Within PET-MAD-S 1.6 (machine-learned potential), cubic SrPd4Ag (F-43m, no. 216) is found to have a cell volume per atom of 18 A^3/atom. monoclinic Cd3FeCu2O6 (C2/m, no. 12) was studied in GGA-PBEsol, where its cell volume per atom equals 11 A^3/atom. monoclinic PtPdSe4 (P21/c, no. 14) (+1.5% equibiaxial strain in (001)) was studied in rVV10, where its cell volume per atom equals 23 A^3/atom. Within HSE, rhombohedral Ca2BiIO6 (R3, no. 146) is found to have a cell volume per atom of 16 A^3/atom. monoclinic Cu4AlGaS6 (Cm, no. 8) (+1.2% equibiaxial strain in (001)) was studied in r²SCAN, where its cell volume per atom equals 18 A^3/atom. Within r2SCAN+rVV10, rhombohedral Cd2Hg2ZnSe5 (R3m, no. 160) is found to have a cell volume per atom of 27 A^3/atom. monoclinic Ti4TaWAl6 (C2/m, no. 12) was studied in HSE12s+SOC, where its cell volume per atom equals 16 A^3/atom. tetragonal Ag2HgSnTe4 (I-42m, no. 121) was studied in r2SCAN50, where its cell volume per atom equals 33 A^3/atom. Within PET-MAD-S 1.6+D3(BJ) (machine-learned potential), rhombohedral Ga3Al4N7 (R3m, no. 160) is found to have a cell volume per atom of 11 A^3/atom. tetragonal SrGaSn3 (I4mm, no. 107) was studied in GGA-PBEsol, where its cell volume per atom equals 28 A^3/atom. Within HSE06+D3(BJ), monoclinic magnesium metastannate (MgSnO3) (P21/m, no. 11) (-1.5% equibiaxial strain in (001)) is found to have a cell volume per atom of 13 A^3/atom. Within r²SCAN, rhombohedral ZnGePAs (R3m, no. 160) (at p = 2 GPa) is found to have a cell volume per atom of 21 A^3/atom. In5PAs2Sb2 (R3m) was studied in PET-MAD-S 1.6 (machine-learned potential), where its cell volume per atom equals 30 A^3/atom. orthorhombic WGe5C6 (C222, no. 21) (at p = 12 GPa) was studied in GFN1-xTB (tight binding), where its cell volume per atom equals 12 A^3/atom. GaIn3As4 (P2/m) was studied in r²SCAN, where its cell volume per atom equals 22 A^3/atom. Within r²SCAN, Zr2OS (P63/mmc) is found to have a cell volume per atom of 15 A^3/atom.